- Mo3Ni3C (space group Fd-3m): r2SCAN meta-GGA electrons per atom (filled shells, Mo 4d) 5.2, band centre from the Fermi level (filled shells, Mo 4d) -3.06 eV, electrons per atom (filled shells, Ni 3d) 8.7, band centre from the Fermi level (filled shells, Ni 3d) -2.32 eV, electrons per atom (filled shells, C 2p) 3.2, band centre from the Fermi level (filled shells, C 2p) -4.83 eV
- AlMoNbTi (space group #216): r2SCAN meta-GGA reflectance (450 nm) 55 %, reflectance (550 nm) 54 %, reflectance (633 nm) 53 %, reflectance (650 nm) 54 %
- C16H12N4O4Zn (space group C2/c): r²SCAN+rVV10 elastic constant (C11) 80.2 GPa, elastic constant (C12) 27.8 GPa, elastic constant (C13) 30.8 GPa, elastic constant (C22) 38.6 GPa, elastic constant (C23) 20.9 GPa, elastic constant (C33) 24.2 GPa
- CdCe3K3S8 (space group #12): r²SCAN+rVV10 nearest neighbours (Cd–S) 2.73 Å, nearest neighbours (Ce–S) 2.74 Å, nearest neighbours (K–S) 3.20 Å
- Cu2GeTe4 (space group I-42m): r²SCAN+rVV10 permittivity at 633 nm (ε1) 1.1, permittivity at 633 nm (ε2) 4.6
- Ba4Mg3Au (space group P4/mmm): r2SCAN meta-GGA mean Bader charge (Ba) 0.98 e, mean Bader charge (Mg) -0.83 e, mean Bader charge (Au) -1.41 e
- Fr3H2Cl (space group #164): r²SCAN+rVV10 electrons per atom (filled shells, H 1s) 1.6, band centre from the valence band top (filled shells, H 1s) -0.41 eV, electrons per atom (filled shells, Cl 3p) 5.8, band centre from the valence band top (filled shells, Cl 3p) -2.63 eV
- ULa2NaSe6 (space group #146): r²SCAN+rVV10 electrons per atom (filled shells, La 5d) 1.7, electrons per atom (filled shells, La 4f) 0.2, band centre from the valence band top (filled shells, La 4f) -1.09 eV, electrons per atom (filled shells, U 6d) 2.6, electrons per atom (filled shells, U 5f) 2.8, band centre from the valence band top (filled shells, U 5f) -0.59 eV
- IrInSr2O6 (space group #14): r2SCAN meta-GGA electron density of states mass 3.5 m_e, effective density of conduction states at 300 K 1.6e+20 per cm³, distance to the next conduction band of its spin 0.00 eV, hole mass 7.3 m_e, hole density of states mass 8.1 m_e, effective density of valence states at 300 K 5.7e+20 per cm³
- Nb2TaCa3N6 (space group #12): r2SCAN meta-GGA field gradient Vzz (Ta) -4.62 ×10²¹ V/m², field gradient's asymmetry (Ta) 0.06, quadrupole coupling size (Ta) 354 MHz, highest NQR line (Ta) 75.8 MHz, field gradient Vzz (Nb) -2.24 ×10²¹ V/m², field gradient's asymmetry (Nb) 0.02
- Fe12CrGe3 (space group #221): r2SCAN meta-GGA absorption of a small sphere in water (400 to 700 nm) 15 μm²/μm³, absorption of a small sphere in water (700 to 1350 nm) 4.5 μm²/μm³
- Pd2PtZn2 (space group Cmmm): r2SCAN meta-GGA interband ε2 (0.5 eV) 24, interband ε2 (0.75 eV) 25, interband ε2 (1 eV) 25, interband ε2 (1.25 eV) 23, interband ε2 (1.5 eV) 20, interband ε2 (2 eV) 15
- K2SbB3O8 (space group P21/c): r2SCAN meta-GGA energy above hull 0.0 meV/atom, cohesive energy 5.57 eV/atom, density 3.42 g/cm³, formation energy with spin-orbit coupling -2.316 eV/atom
- Cu3Sr2O4Br2 (space group #139): r2SCAN meta-GGA electron mass (in the ab plane) 0.70 m_e
- GaVTi6 (space group #38): r2SCAN meta-GGA mean Bader basin volume (Ti) 15.0 Å³, mean Bader basin volume (V) 20.9 Å³, mean Bader basin volume (Ga) 23.7 Å³
- La3YNi2 (space group C2/m): r2SCAN meta-GGA shear modulus 14.6 GPa, Young's modulus 38.3 GPa, Poisson ratio 0.31, density 6.19 g/cm³, hydrostatic bulk modulus 33.8 GPa, universal anisotropy index 0.44
- In2SrSe4 (space group #97): r²SCAN+rVV10 volume 28.9 Å³ per atom
- CaTaGe3 (space group P63/mmc): r2SCAN meta-GGA states at Fermi level with spin-orbit coupling 0.23 per eV per atom
- VInMg2O6 (space group #146): r2SCAN meta-GGA bulk modulus 154 GPa
- Al6Ca5O14 (space group #36): r2SCAN meta-GGA mean Bader charge (Ca) 1.60 e, mean Bader charge (Al) 2.55 e, mean Bader charge (O) -1.67 e
- C9H12Cl2CuN4 (space group #2): r²SCAN+rVV10 hole mass (at 19° from [1−1−1]) 7.3 m_e, hole mass (at 11° from [11−1]) 16 m_e, hole mass (at 11° from [101]) 32 m_e
- Sn2PdIrSc2Li2 (space group #115): r2SCAN meta-GGA calculated band gap with spin-orbit coupling 0.00 eV
- IrV2C (space group #160): r2SCAN meta-GGA nearest neighbours (V–C) 1.99 Å, nearest neighbours (V–Ir) 2.66 Å
- PtY2Se (space group #63): r2SCAN meta-GGA elastic constant (C44) 45.2 GPa, elastic constant (C55) 64.8 GPa, elastic constant (C66) 26.9 GPa